DFT results

r2SCAN meta-GGA gives OPb2Se(10-1) surface (space group P21/m, #11) an E_surf of 0.14 J/m2.

r2SCAN meta-GGA gives the (10-1) surface of HgGe(PO4)2 (space group C2/m) an E_surf of 0.60 J/m2.